| Compound | Case | Theory | Remark | Result |
|---|---|---|---|---|
| substrate-free Hf0.5Zr0.5O2 film 5 cation layers thick, cut parallel to the (001) plane of the non-polar Pbcn crystal | indexed on a 5.0 × 5.7 × 5.2 Å cell, Hf and Zr in alternate planes, bare | HSE06 on r2SCAN+rVV10 geometries | not checked against measurements; the k-mesh can miss a band edge | electron affinity measured from the bulk E_C to the mean of the two surface vacuum levels 2.01 eV |
| a-InGaZnO4 | O atom (bonded to 2 In and 1 Ga; 3.19 Å from the defect) at an O vacancy holding one H (charge -1; as H on metal; the missing O was bonded to 1 In, 2 Ga and 1 Zn; nearest metals Ga at 1.8 Å, Ga at 2.1 Å, In at 2.3 Å, Zn at 2.4 Å and In at 3.7 Å) | LAK on r2SCAN geometries | such values missed their lab check; a learned potential made the glass; metals trap two of the electrons, and in HSE06 such forms are almost never as stable as charge +1 | ¹⁷O quadrupole coupling C_Q (eQV_zz/h) 4.22 MHz |
| gaseous LaOF⁺ | doublet, cation of: fluorooxolanthanum | ωB97X-D3(BJ) | - | Hirshfeld charge on La 1.57 e; Hirshfeld charge on O -0.27 e; Hirshfeld charge on F -0.30 e; Hirshfeld ρ_s(La) 0.05; Hirshfeld ρ_s(O) 0.94; Hirshfeld ρ_s(F) 0.01 |
| zinc-blende BN | P-on-B substitution (P_B), charge +1, 1 unpaired electron | DFT (PBEsol) | - | P–N distance to the 3 nearest N neighbors 1.65 angstrom; P–N stretching force constant for the 3 nearest N neighbors 23.2 eV/Å²; interatomic distance r(P–N) to the 4th closest N atom 1.74 angstrom; P–N stretching force constant for the 4th nearest N atom 10.4 eV/Å² |
| Al(CH3)2/Mo(321) adsorption system | - | optB88-vdW//rev-vdW-DF2 | the same calculation in rev-vdW-DF2 missed its lab check | formation energy relative to Al(s), CH4(g) and H2(g) -0.91 eV |
| V_O near the interfaces of a HfO2/SiO2 bilayer on Si(001) | 2.6 Å into the amorphous SiO2 from interface 4, the lower (001) face of Si against SiO2, at a site bonded to 2 Si | HISS | one site in one model; one charge is only metastable; not converged with the cell's size; the same calculation in HSE06 missed its lab check | ε(+2/+1) − E_VBM, Si -0.39 eV |
| gas-phase reaction Al(NiPr2)3 → Al(NHiPr)(NiPr2)2 + propene | - | PBE0-D3(BJ) | - | size of the imaginary frequency along the reaction coordinate at the transition state 1177 cm⁻¹; d_TS(C-H), breaking bond 1.673 angstrom; d_TS(N-C), breaking bond 1.556 angstrom; forming N-H bond length in the transition state 1.162 angstrom |
| gallium zinc oxide (amorphous, 2 Ga per 1 Zn) | O atom (neighbours Ga at 1.81 Å (which has 4 O), Ga at 1.86 Å (3 O), Zn at 1.98 Å (5 O); 2.92 Å from the defect) at an O vacancy (charge +1; the missing O was bonded to 2 Ga and 2 Zn; nearest metals Ga at 1.8 Å, Zn at 2.1 Å, Ga at 2.4 Å, Zn at 2.5 Å and Ga at 3.4 Å) | HSE06 on r2SCAN geometries | not checked against measurements; a learned potential made the glass; this form is never the stable one in HSE06 | isotropic hyperfine interaction constant of the ¹⁷O nucleus -52.5 MHz; principal ¹⁷O HFCC (smallest in magnitude) -41.9 MHz; intermediate-magnitude principal component of the oxygen-17 hyperfine interaction -42.3 MHz; principal ¹⁷O HFCC (largest in magnitude) -73.2 MHz |
| single Co atom on free-standing monolayer 1H-MoSe2 with a single Mo vacancy | where it lands | r2SCAN+rVV10 | this method missed its lab check | absolute out-of-plane displacement from the sheet mid-plane 0.06 angstrom |
| oxygen vacancy (V_O) close to the interface between amorphous Al2O3 and amorphous InGaZnO4 | 2.0 Å into the amorphous Al2O3 from interface 1, at a site bonded to 2 Al + 1 In | HSE06 hybrid DFT | one site in one model; one charge is only metastable; a lower structure may be missing; this method missed its lab check | defect level (+2/0) above E_V of a-Al2O3 2.60 eV; depth of the (+2/0) defect level below the conduction band edge of amorphous Al2O3 2.84 eV |
| amorphous Si3N4 with 4.3 NH2 and 4.3 NH per nm² | reaction NH2* + aniline → NHPh* + NH3, 1.16 nm² cell, gas at 10 Pa | transition-state theory on ωB97M-V//r2SCAN+rVV10 | not checked against measurements; its edge-sharing tetrahedra may be unusually reactive; one patch of a glass that a learned potential made; the slab has a lower form; with estimated vibrations | −k_B d ln k_des/d(1/T) of the gaseous product at 250 °C 0.47 eV; lg(k_des/s⁻¹) for gaseous product desorption, T = 250 °C 11.8 |
| Cl⁺ fragment ion production via e⁻ + SbFCl → SbF + Cl⁺ + 2e⁻ in the gas phase | - | ωB97M-V//ωB97X-D3(BJ) | not checked against measurements | 0 K thermochemical threshold energy 16.33 eV |
| gaseous Hf(NMe2)3(NEtMe) | name: tris(dimethylamido)(ethylmethylamido)hafnium | r2SCAN-D4//ωB97X-D3(BJ) | not checked against measurements; the ion is at best metastable | adiabatic electron affinity -0.56 eV; negative-ion vertical detachment energy 0.58 eV |
| Be-Zr co-doped wurtzite AlN with 12.5% Be and 12.5% Zr on the cation sites | stress-free, one quasi-random Al36Be6Zr6N48 cell, single domain | DFT (PBEsol) | not checked against measurements; linear only in small strains | elastic tensor component C11 321 GPa; elastic tensor component C12 142 GPa; elastic tensor component C13 124 GPa; elastic tensor component C33 264 GPa; elastic tensor component C44 100 GPa |
| gaseous tris(diethylamido)gallium (Ga(NEt2)3) | Ga atom (bonded to 3 N), isolated molecule | r2SCAN on r2SCAN+rVV10 geometries | - | net Bader charge of the gallium atom in the ground state 1.57 e; net Bader charge of the core-ionized gallium atom, core-hole charge included 1.82 e |
| gas-phase reaction HfCl(OH)3 → Hf(OH)3 + Cl | - | ωB97M-V//PBE0-D3(BJ) | not checked against measurements | bond dissociation enthalpy, ΔH_298 519.0 kJ mol⁻¹; Gibbs free energy of reaction at 298 K and 1 bar 481 kJ mol⁻¹; Gibbs free energy of reaction at 500 K and 1 bar 456 kJ mol⁻¹; Gibbs free energy of reaction at 700 K and 1 bar 432 kJ mol⁻¹ |